Computed values

## clean Cu(111) surface, C atom (bonded to F, and to 3 Cu of the surface) of intact adsorbed CF, surface concentration Γ = 1.14 nm⁻²
r2SCAN+rVV10 results
C-F bond distance: 1.31 Å
r(C_ads–Cu_surf): 1.91 Å
vertical position with respect to the top non-H surface atom prior to adsorption: 1.3 Å

## alpha-aluminum oxide [R-3c], Zn interstitial defect, charge state +2
r2SCAN + T-matrix results
remark: not checked against measurements; the defect's scattering is probably a little low; a weak resonance can come from the cell's size
resonant frequency of phonon–defect scattering: 4.4 THz

## BN [F-43m], vacancy of B next to a vacancy of N, charge +2, spin 1, about C3v symmetry, nucleus: N with 3 B at 1.52 to 1.53 Å, with the most spin, mean of 3 alike
DD-PBE0 on HSE06 geometries results
isotropic ¹⁴N hfcc: 26.1 MHz
¹⁴N anisotropic hyperfine constant b (A∥ = a + 2b): 14.5 MHz
e²Qq/h (¹⁴N): 1.86 MHz
atomic spin population (Voronoi partitioning): 0.541 electrons

## gas-phase formation of SiCl3I and SiH3I from SiHCl3 and SiH2I2 via ligand exchange
CCSD(T)//ωB97X-D3(BJ) results
remark: not checked against measurements; its basis overbinds saddles with such heavy atoms, so the barrier is probably too low
enthalpic barrier at 298 K from infinitely separated reactants along the singlet reaction path: 204.1 kJ/mol

## gas-phase reaction Ca(nacnac)2 → Ca(nacnac) + nacnac, nacnac: N,N'-dimethyl-2,4-pentanediiminato
PBE0-D3(BJ) results
remark: not checked against measurements
bond dissociation enthalpy at 298 K: 410.1 kJ/mol
ΔS(298 K, 1 bar) for the reaction: 206 J/(mol K)

## clean Ru(0001) surface, reaction AlMe2(OiPr) → AlMe(OiPr)* + Me* (AlMe2(OiPr) = isopropoxodimethylaluminium) at a full inhibitor layer of butanethiol (bound by BuSH → C4H9S* + ½ H2; 5.7 per nm²), less one molecule per cell,, A = 1.57 nm², P = 10 Pa
transition-state theory on r2SCAN+rVV10 results
remark: not checked against measurements; from a constrained structure, not a true saddle; the product can fall back, so it assumes a further step that takes 1 s; the top may be a constrained point on the way into the layer; with estimated vibrations
log10(net TOF / s⁻¹) at 150 °C, without competing reactions: 1.1
log10(net TOF / s⁻¹) at 250 °C, without competing reactions: -1.7
log10(net TOF / s⁻¹) at 350 °C, without competing reactions: -3.9

## electron-induced cleavage of a free Rh(CO)4 molecule into neutral Rh(CO)3, the CO⁺ fragment ion and 2 outgoing electrons
PBE0-D3(BJ)//ωB97X-D3(BJ) results
remark: not checked against measurements
thermochemical threshold E_th(0 K): 15.03 eV

## chd (1,3-cyclohexadiene) adsorbed on Rh(211), 1.78 nm² cell, chd: 1,3-cyclohexadiene
rev-vdW-DF2 results
remark: not checked against measurements
integral adsorption energy per adsorbate at 0.6 nm⁻² (negative if bound): -2.92 eV
integral adsorption energy per adsorbate at 1.1 nm⁻² (negative if bound): -2.90 eV
integral adsorption energy per adsorbate at 1.7 nm⁻² (negative if bound): -2.86 eV
integral adsorption energy per adsorbate at 2.2 nm⁻² (negative if bound): -2.83 eV
integral adsorption energy per adsorbate at 3.4 nm⁻² (negative if bound): -1.90 eV

## bare α-quartz SiO2(0001), closed by siloxane bridges, recoil ejection of Si from the surface, silicon at a depth of 0.63 Å from the slab's highest atom, attached through 4 Si–O bonds, recoiling perpendicularly outward, 0 K, 1.44 nm² cell
r2SCAN+rVV10 on r2SCAN geometries results
remark: not checked against measurements
ΔE for removal of neutral Si to infinity (all atoms frozen): 20.95 eV

## amorphous InGaZnO4, In atom (bonded to 5 O; to 6 O without the defect; 2.33 Å from the defect) at an O vacancy (charge +2; the missing O was bonded to 1 In, 2 Ga and 1 Zn; nearest metals Ga at 2.2 Å, Ga at 2.2 Å, In at 2.3 Å, Zn at 2.7 Å and In at 3.3 Å)
LAK on r2SCAN geometries results
remark: such values missed their lab check, which had only other elements; a learned potential made the glass
¹¹⁵In NMR quadrupolar coupling parameter C_Q: -122 MHz

## hexagonal vanadium disilicide (VSi2) [P6_222], H_{i} migration, top of the minimum-energy path for diffusion along [001], 1 V and 3 Si in the coordination shell of H
r2SCAN results
minimum H-V distance: 1.65 Å
minimum H-Si distance: 1.71 Å
distance from H to the nearest ideal Si lattice site: 1.55 Å
H jump distance: 1.04 Å

## C6H6 adsorbed on Si-terminated tetragonal WSi2(112)
detailed balance with unit sticking on r2SCAN+rVV10//rev-vdW-DF2 results
remark: the same calculation in rev-vdW-DF2 missed its lab check on binding energies
desorption rate constant at 200 °C, log10(k/s⁻¹): 5.8
desorption rate constant at 300 °C, log10(k/s⁻¹): 7.8
desorption rate constant at 400 °C, log10(k/s⁻¹): 9.1